Compound & System & Functional & Remark & ΔBE (Si 2p, same atom, with defect minus without) [eV] & ΔE$_{B}$^initial(Si 2p) vs. the same atom without the defect [eV] & Final-state (screening) contribution to the Si 2p binding energy shift relative to the same atom in the defect-free structure [eV] \\
\hline
SiO$_{2}$ layer on the (111) surface of silicon & Si atom (bonded to 3 O at 1.63 to 1.64 Å and 1 Si at 2.38 Å; 1.4 Å from the defect's centre; 2.4 Å into the amorphous SiO2 from the interface) at an O vacancy (charge 0; 2.2 Å into the amorphous SiO2 from the interface) in a stack & PBEsol ΔSCF on HSE06 geometries & atoms' shifts narrowly missed their lab check; one small model of the interface; the frozen core made Si's shifts 12% too large in test molecules & -0.68 & -0.27 & -0.41 \\